Within r²SCAN+rVV10, the reaction Al-O + H2O → Al-OH + H-O of one molecule with one Al-O bond in a-LaAlO$_3$ (at one 1.75 Å bond picked as typical, with the attacked Al bonded to 4 O, and the leaving O to 2 Al and 2 La at angles of 85°, 121° and 126° to the bond, with the molecule beside it, before it reacts) (remark: a learned potential made the glass; other bonds change too) is found to have a Bader atomic charge Q of the attacked aluminum centre of 2.47 e, an AIM charge on the departing oxygen atom of -1.59 e, an atoms-in-molecules (AIM) net charge of the molecule's oxygen of -1.38 e and a Bader charge on the transferred H atom of 0.64 e.